Computed values

Task: estimate the SevenNet-l3i5 (machine-learned potential) result for KRbAg2ZrTe4 (P2, monoclinic).
Answer: bulk modulus B_0 15 GPa

Task: estimate the optB88-vdW result for Pb2TeCl2 (R-3m, rhombohedral).
Answer: bulk modulus B_0 24 GPa

Q: What does DFT-PBEsol give for ordered SnS0.2Te0.8 (R-3m, rhombohedral)?
A: The bulk modulus B_0 is 49 GPa.

Q: What does DFT (LDA) give for In3P2As (Pmn21)?
A: The bulk modulus B_0 is 68 GPa.